DFT results

Crystal	System	Theory	Remark	Result
monoclinic hafnia	pair made of an Y substitutional on Hf and an O vacancy defect, lowest formation energy configuration for each q	DD-r²SCAN	its two charges lie on unlike sites or axes; not checked against measurements	transition level above valence band (+1/0) 4.28 eV; pressure coefficient of the transition level's height above the valence band (+1/0) -2 meV/GPa; pressure coefficient of the transition level's depth below the conduction band (+1/0) 9 meV/GPa
bare Ir(111)	ordered monolayer of the alkyne C8H6 (R-C≡CH → RCC* + ½ H2, R = phenyl), 5.24 molecules per nm², 2 per cell	rev-vdW-DF2	-	mean number of bonds to the surface 4 per molecule; mean bond length from the molecule's C to the surface's Ir 2.07 Å
CH3 adsorbed on Rh(111) precovered with 1.9 (Cp) per nm²	1.57 nm² cell	r²SCAN+rVV10//rev-vdW-DF2	the same calculation in rev-vdW-DF2 missed its lab check on clean surfaces; the slab's lower magnetic state isn't used	adsorption energy (negative if bound) -1.93 eV
gas-phase protolysis MgCp2 + HCOOH → Mg(HCOO)Cp + CpH	-	transition-state theory with Eckart tunneling on r²SCAN-D4//ωB97X-D3(BJ)	the same calculation in ωB97M-V missed its lab check on rates; overstated, as the saddle lies below the reactants	log10 of the rate constant in cm³ molecule⁻¹ s⁻¹ (100 °C, high-pressure limit) -9.6; log10 of the rate constant in cm³ molecule⁻¹ s⁻¹ (200 °C, high-pressure limit) -10.1; log10 of the rate constant in cm³ molecule⁻¹ s⁻¹ (300 °C, high-pressure limit) -10.8; log10 of the rate constant in cm³ molecule⁻¹ s⁻¹ (400 °C, high-pressure limit) -11.2
carbon substituting for oxygen together with added hydrogen near the amorphous HfO₂/amorphous InGaZn₄O₇ interface	0.2 Å into the a-HfO₂ from interface 1	TASK	one site in one model; a metastable level in HSE06; the glass itself may hold the carrier; its depth differs with its charge; the same calculation in HSE06 missed its lab check	transition level above valence band of amorphous InGaZn4O7 (0/-1) 1.37 eV
gas-phase ion-pair formation e⁻ + YCl2(OtBu) → YCl(OtBu)⁺ + Cl⁻ + e⁻	-	PBE0-D3(BJ)//ωB97X-D3(BJ)	not checked against measurements	thermochemical threshold energy at 0 K 7.53 eV
amorphous GaZnO_x (Ga/Zn = 5/1)	O atom (bonded to 3 Ga; 3.30 Å from the defect) at interstitial H (charge +1; as a hydroxyl; nearest metals Ga at 2.5 Å, Ga at 2.6 Å, Ga at 3.1 Å, Ga at 3.4 Å and Ga at 3.5 Å)	r²SCAN	not checked against measurements; a learned potential made the glass; without the cell's charged background, about 0.2 eV higher per unit of positive charge; with the core hole its sign may differ	initial-state O 1s binding-energy shift (relative to its element's mean in the defect-free film) 0.49 eV; initial-state O 1s binding-energy shift (relative to the same atom without the defect) 0.16 eV
H₃PO₄-mediated Hf–O bond scission in the HfO₂ model cluster HfF₃-OHf(OH)₃ in water	extra explicit waters: 3, etchant: 1 M, path: new group binds to the metal first	PBE0-D3(BJ)/SMD//B3LYP-D4	this method missed its lab check; includes the metal's uptake of water; the metal may hold too few waters; forms with a further bridge, which can be much lower, were left out	Gibbs energy of the reactant complex relative to the separated reactants (25 °C) -92.9 kJ/mol; Gibbs energy of the first intermediate relative to the separated reactants (with the bond whole and a new group other than water on the metal, 25 °C) -129.4 kJ/mol; Gibbs energy of the second transition state relative to the separated reactants (H transfer, 25 °C) -115.3 kJ/mol; Gibbs energy of the second intermediate relative to the separated reactants (with the bond whole and a new group other than water on the metal, 25 °C) -137.9 kJ/mol; Gibbs energy of the third transition state relative to the separated reactants (Hf-O breaks, 25 °C) -93.9 kJ/mol; Gibbs energy of the product complex relative to the separated reactants (25 °C) -109.9 kJ/mol
mixed NH₂/NH₃-terminated GaN(0001), 3:1 NH₂:NH₃ over the top Ga atoms	recoil ejection of NH3 from the surface, T = 0 K, supercell area 1.05 nm², outward normal recoil of the whole NH₃ species, with its N atom 0.55 Å deeper than the topmost atom and 1 N–Ga bond to the surface	r²SCAN molecular dynamics	not checked against measurements; may be off, as the trajectory didn't conserve energy well; the threshold for a recoil of one of its atoms alone could be quite different	threshold recoil energy 2.47 eV; ratio of the threshold recoil energy to the frozen-atom removal energy 1.05
shorted capacitor of polar (Pca21) Hf0.5Zr0.5O2 (001) on Ti-ended TiN(111) and under Ir(111)	8 cation planes thick, ordered alloy, rock-salt TiN and fcc Ir strained to fit the film, abrupt single-domain model, polarization counted from cubic fluorite, polarized toward the top interface	HSE06 band edges on the r²SCAN+rVV10 line-up	this method missed its lab check; the top electrode is strained by up to 6.9%	electron barrier (interface that the polarization points away from) 1.58 eV; electron barrier (interface that the polarization points toward) 3.37 eV; hole barrier (interface that the polarization points away from) 4.23 eV; hole barrier (interface that the polarization points toward) 2.45 eV
amorphous Mo45Si30O25	melt-quenched	LDA on PBEsol geometries	its elements have begun to separate, so it may depend on the cell's size; a learned potential made the glass	density of states at the Fermi level 0.46 states/(eV atom)
SnS-type Janus monolayer Si₂SSe having Si–S atoms on the top face and Si–Se atoms on the bottom face	structure relaxed starting from a polar configuration	r²SCAN+rVV10	not checked against measurements; another form is lower than the polar one	lattice constant along the armchair axis 4.786 Å; lattice constant along the zigzag axis 3.438 Å; thickness between its outer atomic planes 2.52 Å; polar displacement of the metals along the armchair axis 0.799 Å; electrostatic potential step (vacuum above minus below) -0.038 V